CuAl2 [I4/mcm], interstitial H next to a vacancy of Al by r²SCAN (remark: not checked against measurements) → defect formation energy relative to the lowest-energy H site at the Cu-rich limit where a native defect becomes spontaneous 0.76 eV, defect formation energy relative to the lowest-energy H site at the Al-rich limit where a native defect becomes spontaneous 1.20 eV, ΔE$_{f}$ relative to the most stable H site (midpoint chemical potentials) 0.98 eV